Compound & Space group & System & Method & Remark & Result \\
\hline
free-standing (011) slab of monoclinic (P21/c) ZrO2 with 8 cation layers & - & NH groups replacing surface oxygen one for one, 3 per 38 Å² on each face & one-shot HSE06 on r2SCAN+rVV10 orbitals and geometries & not checked against measurements; sensitive to the arrangement of H & change in ionisation energy from the bare film (from the bulk band edge, mean of both faces) -0.63 eV \\
NiAl & Pm-3m & free-standing 1.86 nm thick (100) film, 13 atomic layers, both faces Al-terminated, 300 K, current along [011] & PBEsol on rescaled r2SCAN geometries & not checked against measurements & ballistic conductance per width (Fermi level shifted by -0.2 eV) 24.4 G₀/nm; ballistic conductance per width (Fermi level shifted by -0.1 eV) 23.6 G₀/nm; ballistic conductance per width (Fermi level shifted by +0.1 eV) 24.8 G₀/nm; ballistic conductance per width (Fermi level shifted by +0.2 eV) 24.8 G₀/nm \\
amorphous MoO3 with 4.1 OH per nm² (a model of molybdenum's native oxide) & - & reaction [C4H9S]* + MoCl5 → Cl* + [C4H9S]MoCl4 at a full inhibitor layer of butanethiol (bound by BuSH + OH* → C4H9S* + H2O; 4.1 per nm²), 1.46 nm² cell, gas at 10 Pa & transition-state theory on r2SCAN+rVV10 & not checked against measurements; a lower path may exist; from a constrained structure, not a true saddle; one patch of a glass that a learned potential made; with estimated vibrations & Arrhenius activation energy of the reaction from the adsorbed state (400 °C) 1.35 eV; log10 of the prefactor of the reaction from the adsorbed state in s⁻¹ (400 °C) 12.4; log10 of the rate constant of the reaction from the adsorbed state in s⁻¹ (400 °C) 2.2; log10 of the reaction probability per collision (400 °C) -9.9 \\
amorphous form of InGaZnO4 & - & O atom (neighbours Ga at 1.80 Å (which has 4 O), Zn at 1.93 Å (4 O), In at 2.15 Å (4 O); 3.04 Å from the defect) at an O vacancy (charge +1; the missing O was bonded to 2 In, 1 Ga and 1 Zn; nearest metals In at 2.0 Å, Zn at 2.2 Å, Ga at 2.3 Å, In at 2.8 Å and Zn at 3.2 Å) & LAK on r2SCAN geometries & a learned potential made the glass; it may ionize in a larger cell; this form is never the stable one in HSE06 & net s spin on the atom (in its PAW sphere) 0.008 electrons; net p spin on the atom (in its PAW sphere) 0.054 electrons \\
reaction Ru(EtCp)2(g) + 28 O3(g) → Ru(s) + 14 CO2(g) + 9 H2(g) + 28 O2(g) & - & - & CCSD(T) with measured sublimation enthalpies & - & reaction enthalpy at 298 K -99.85 eV \\
adsorbed Al(N(CH3)2)Cl on RuAl(100) with Al termination & - & - & rev-vdW-DF2 & this method missed its lab check & formation energy (against Al(s), CH4(g), NH3(g), HCl(g) and H2(g)) -0.95 eV \\
α-alumina & R-3c & Y at the Al position (Y_Al), charge +1, spin 1/2, about C1 symmetry, nucleus: Al with 6 O at 1.84 to 1.96 Å, 1.94 Å from the atom with the most spin & PBEsol on HSE06 geometries & the isotropic part lacks core polarization & isotropic ²⁷Al hyperfine coupling a -10.4 MHz; axial ²⁷Al hyperfine coupling b (A∥ = a + 2b) 1.14 MHz \\
the aqueous equilibrium [Fe(NH3)(H2O)5]²⁺ + NH3 ⇌ [Fe(NH3)2(H2O)4]²⁺ + H2O & - & - & ωB97M-V/SMD//B3LYP-D4 with 12 explicit outer waters & this method missed its lab check; the method's mean absolute error on like measurements is 1.8 log units & log10 of the binding constant at 25 °C 2.7; standard Gibbs energy of reaction at 25 °C -15.6 kJ/mol \\